First-principles data

strontium scandium oxide Sr$_{3}$Sc$_{2}$O$_{6}$ (space group I4/mmm, No. 139) / r2SCAN / lowest optical phonon at the zone centre (negative if imaginary) 68.71 cm⁻¹ / mean electronic relative permittivity 3.735 / long-wavelength refractive index (mean over directions) 1.933 / birefringence (extraordinary less ordinary index) -0.009
InBPSb (space group R3m, No. 160) / PBEsol / lowest optical phonon at the zone centre (negative if imaginary) 27.37 cm⁻¹
Hf-Rh-Cu compound HfRh$_{2}$Cu (space group P4/mmm, No. 123) / MACE-MPA-0 (machine-learned potential) / lowest optical phonon at the zone centre (negative if imaginary) 121.5 cm⁻¹
silver copper aluminum telluride AgCuAl$_{2}$Te$_{4}$ (space group I-4, No. 82), +3% biaxial strain parallel to (100) / r2SCAN / lowest optical phonon at the zone centre (negative if imaginary) 46.23 cm⁻¹ / mean electronic relative permittivity 8.274 / long-wavelength refractive index (mean over directions) 2.877
strontium aluminum fluoride SrAlF$_{6}$ (space group Fm-3m, No. 225) / PBEsol / lowest optical phonon at the zone centre (negative if imaginary) 34.22 cm⁻¹
GaAl2Sb3 (space group P3m1), at 8 GPa / PBEsol / lowest optical phonon at the zone centre (negative if imaginary) 29.78 cm⁻¹ / mean lattice thermal conductivity at 300 K 13.79 W/(m K) / lattice thermal conductivity across the c axis at 300 K 14.15 W/(m K) / lattice thermal conductivity along the c axis at 300 K 13.08 W/(m K) / mean lattice thermal conductivity at 300 K with a single isotope of each element 13.98 W/(m K)
Al$_{6}$N$_{5}$As (space group P31m, No. 157) / PBEsol / lowest optical phonon at the zone centre (negative if imaginary) 168.6 cm⁻¹ / mean electronic relative permittivity 5.879 / mean lattice thermal conductivity at 300 K 45.48 W/(m K) / lattice thermal conductivity across the c axis at 300 K 44.00 W/(m K) / lattice thermal conductivity along the c axis at 300 K 48.43 W/(m K) / mean lattice thermal conductivity at 300 K with a single isotope of each element 45.49 W/(m K)
Ga$_{3}$As$_{2}$Sb (space group P6$_{3}$mc, No. 186) / r2SCAN / lowest optical phonon at the zone centre (negative if imaginary) 33.49 cm⁻¹ / mean lattice thermal conductivity at 300 K 21.99 W/(m K) / lattice thermal conductivity across the c axis at 300 K 25.19 W/(m K) / lattice thermal conductivity along the c axis at 300 K 15.59 W/(m K) / mean lattice thermal conductivity at 300 K with a single isotope of each element 22.50 W/(m K)
SrCoS2O8 (space group C2/m), on the lattice of BaCoS2O8 / PBEsol / lowest optical phonon at the zone centre (negative if imaginary) -42.39 cm⁻¹
W-Al compound WAl$_{2}$ (space group Cmcm, No. 63), pressurized to 6 GPa / optB88-vdW / lowest optical phonon at the zone centre (negative if imaginary) 124.3 cm⁻¹
strontium cobalt gold phosphide Sr$_{2}$CoAuP$_{2}$ (space group P-6m2, No. 187) / PBEsol / lowest optical phonon at the zone centre (negative if imaginary) 69.70 cm⁻¹
AgAuSn (space group F-43m) / PBEsol / lowest optical phonon at the zone centre (negative if imaginary) 110.9 cm⁻¹ / electron-phonon coupling constant λ 1.000 / electrons' mean free path at 300 K 5.426 nm
tin molybdenum sulfide SnMoS$_{4}$ (space group Cm, No. 8) / rVV10 / lowest optical phonon at the zone centre (negative if imaginary) 56.44 cm⁻¹
Nb-Rh compound NbRh$_{3}$ (space group Pm-3m, No. 221) / MACE-MPA-0 (machine-learned potential) / lowest optical phonon at the zone centre (negative if imaginary) 122.8 cm⁻¹
Pb$_{2}$CaAsBr$_{2}$Cl (space group P4/mmm, No. 123), fixed Pb$_{2}$CaSbBr$_{2}$Cl cell / LDA / lowest optical phonon at the zone centre (negative if imaginary) -72.13 cm⁻¹
iron copper sulfide FeCu$_{4}$S$_{4}$ (space group I-42m, No. 121), +1% axial strain in the [001] direction / PBEsol / lowest optical phonon at the zone centre (negative if imaginary) 84.71 cm⁻¹
titanium hafnium tantalum germanide TiHfTaGe$_{6}$ (space group P2, No. 3), pressurized to 3 GPa / MACE-MPA-0 (machine-learned potential) / lowest optical phonon at the zone centre (negative if imaginary) 97.16 cm⁻¹
ZrNI (zirconium nitride iodide) (space group P4/nmm, No. 129) / r2SCAN+D3(BJ) / lowest optical phonon at the zone centre (negative if imaginary) 18.81 cm⁻¹
Au2ZnSiTe4 (space group I-4), on the lattice of Ag2ZnSiTe4 / r2SCAN / lowest optical phonon at the zone centre (negative if imaginary) 15.82 cm⁻¹
indium aluminum arsenide InAl$_{2}$As$_{3}$ (space group Imm2, No. 44) / PET-MAD-S 1.6 (machine-learned potential) / lowest optical phonon at the zone centre (negative if imaginary) 70.71 cm⁻¹ / mean lattice thermal conductivity at 300 K 25.41 W/(m K) / mean lattice thermal conductivity at 300 K with a single isotope of each element 25.47 W/(m K)
Sc-Pt-Al compound Sc$_{3}$Pt$_{2}$Al (space group Immm, No. 71) / MACE-MPA-0 (machine-learned potential) / lowest optical phonon at the zone centre (negative if imaginary) 53.46 cm⁻¹
GeSi$_{2}$ (space group I4$_{1}$/amd, No. 141) / r2SCAN / lowest optical phonon at the zone centre (negative if imaginary) 111.8 cm⁻¹ / mean lattice thermal conductivity at 300 K 71.77 W/(m K) / lattice thermal conductivity across the c axis at 300 K 80.86 W/(m K) / mean lattice thermal conductivity at 300 K with a single isotope of each element 84.24 W/(m K)
Sr$_{2}$Fe$_{2}$OSe$_{2}$F$_{2}$ (space group I4/mmm, No. 139), pressurized to 8 GPa / MACE-MPA-0 (machine-learned potential) / lowest optical phonon at the zone centre (negative if imaginary) 65.65 cm⁻¹
cadmium mercury zinc telluride CdHgZn$_{3}$Te$_{5}$ (space group Imm2, No. 44) / PET-OMAD-S (machine-learned potential) / lowest optical phonon at the zone centre (negative if imaginary) 24.59 cm⁻¹ / mean lattice thermal conductivity at 300 K 2.030 W/(m K) / mean lattice thermal conductivity at 300 K with a single isotope of each element 2.055 W/(m K)